a-HfO2 with an OH site density of 6.7 sites/nm², reaction [C4H9S]* + HfCpCl3 → Cl* + [C4H9S]Hf(C5H5)Cl2 (HfCpCl3 = trichloro(cyclopentadienyl)hafnium) at a full inhibitor layer of butanethiol (bound by BuSH + OH* → C4H9S* + H2O; 3.3 per nm²), A = 1.19 nm², P = 10 Pa; transition-state theory on ωB97M-V//r2SCAN+rVV10 (remark: not checked against measurements; in the adsorbed product the ligand only bridges to the surface; one patch of a glass that a learned potential made; with estimated vibrations); Arrhenius-form activation energy for release of the gaseous product from the surface at 250 °C: 1.09 eV; log10 k in s⁻¹ for the product desorption step at 250 °C: 9.4
a-SiO2 with an OH site density of 4.1 sites/nm², reaction O-H* + Mo(MeCp)(CO)2(NO) → O-Mo(CO)2(NO)* + MeCpH (Mo(MeCp)(CO)2(NO) = dicarbonyl(methylcyclopentadienyl)(nitrosyl)molybdenum) at a full inhibitor layer of bis(dimethylamino)dimethylsilane (bound by SiMe2(NMe2)2 + H* → SiC4H12N* + C2H7N; 2.1 per nm²), less one molecule per cell,, A = 1.45 nm², P = 10 Pa; transition-state theory on ωB97M-V//r2SCAN+rVV10 (remark: not checked against measurements; one patch of a glass that a learned potential made; the reference layer relaxed to a lower form; the slab has a lower form; with estimated vibrations); Arrhenius-form activation energy for release of the gaseous product from the surface at 250 °C: 1.18 eV; log10 k in s⁻¹ for the product desorption step at 250 °C: 6.3
TiN (100), bare, reaction [C4H9S]* + ZnEt2 → Et* + [C4H9S]ZnEt (ZnEt2 = diethylzinc) at a full inhibitor layer of butanethiol (bound by BuSH → C4H9S* + ½ H2; 5.6 per nm²), A = 1.78 nm², P = 10 Pa; transition-state theory on rev-vdW-DF2//r2SCAN+rVV10 (remark: not checked against measurements; in the adsorbed product the ligand only bridges to the surface; other bonds change too; the reference layer relaxed to a lower form; with estimated vibrations); Arrhenius-form activation energy for release of the gaseous product from the surface at 250 °C: 0.67 eV; log10 k in s⁻¹ for the product desorption step at 250 °C: 11.0
amorphous Si3N4 with surface densities of 4.3 NH2 and 4.3 NH per nm², reaction [C8H17O3P]H* + Ru(EtCp)2 → [C8H17O3P]Ru(EtCp)* + EtCpH (Ru(EtCp)2 = bis(ethylcyclopentadienyl)ruthenium) at a full inhibitor layer of octylphosphonic acid (bound by OctPO3H2 + NH2* → PC8H18O3* + NH3; 4.3 per nm²), less one molecule per cell,, A = 1.16 nm², P = 10 Pa; transition-state theory on rev-vdW-DF2//r2SCAN+rVV10 (remark: not checked against measurements; its edge-sharing tetrahedra may be unusually reactive; one patch of a glass that a learned potential made; the reference layer relaxed to a lower form; the separated products may be too high; the slab has a lower form; with estimated vibrations); Arrhenius-form activation energy for release of the gaseous product from the surface at 250 °C: 1.67 eV; log10 k in s⁻¹ for the product desorption step at 250 °C: 2.6